First-principles data

compound; symmetry; functional; result
double perovskite Sr2CaUO6; -; r²SCAN with spin-orbit coupling; "r2SCAN spin splitting at the valence band maximum 0.000 meV; Rashba parameter at the VBM (r2SCAN) 0.00 eV Å; r2SCAN spin splitting at the conduction band minimum 0.000 meV; Rashba parameter at the conduction band minimum (r2SCAN) 0.00 eV Å; valley splitting energy at the top of the valence band with the r2SCAN meta-GGA 0.000 meV"
orthorhombic PbSbF5; No. 38; r²SCAN with spin-orbit coupling; "r2SCAN spin splitting at the valence band maximum 0.000 meV; Rashba parameter at the VBM (r2SCAN) 0.04 eV Å; r2SCAN spin splitting at the conduction band minimum 337 meV; valley splitting energy at the top of the valence band with the r2SCAN meta-GGA 0.000 meV"